First-principles data

Sb$_{2}$Se$_{3}$ (P2$_{1}$/c), isolated sheet, thickness 1 layer | PET-OMAD-S+D3(BJ) (machine-learned potential) (remark: doubtful: it relaxed to a cell whose proportions differ from the given one's by over 8%) | cleavage energy: 0.8 J m-2
Ti$_{3}$SiO$_{8}$ (P2/m), Bi on the Si site, on 1 of 4 sublattice sites | r2SCAN+D3(BJ)-ATM | net spin magnetization integrated over the cell: 1 μB | max. atomic spin moment m$_{s}$: 0.154 μB
Al$_{2}$Pt$_{4}$LaMg (R$\bar{3}$m), neutral La antisite on the Mg site, 32-atom supercell, referenced to the pure elements | optB88-vdW (remark: doubtful: it includes the strain energy of another functional's geometry) | ΔE$_{f}$: 2.4 eV
Hf3ZrRh2 (P4/mmm), neutral Rh vacancy, 24-atom cell | DFT (r2SCAN) | electronic density of states near the Fermi level (within about 0.4 eV): 0.827 states/eV per atom